Simulation summary

We ran HSE on Ce on Zn's site in ZnInGaO4 (R3m) (ordered model, charge +2) (remark: its small supercell probably lowers the symmetry) and found that its distance between Ce and its nearest O neighbour is 2.09 angstrom, its spring constant for stretching between cerium and the closest oxygen atom is 10.2 eV/Å², its Ce–O distance to the 2nd nearest O atom is 2.10 angstrom, its radial Ce–O force constant k_r (2nd closest neighbouring O atom) is 10.8 eV/Å², its d(Ce–O) for the 3rd–4th nearest O atoms is 2.12 angstrom and its Ce–O stretching force constant for the 3rd to 4th nearest O atoms is 10.1 eV/Å².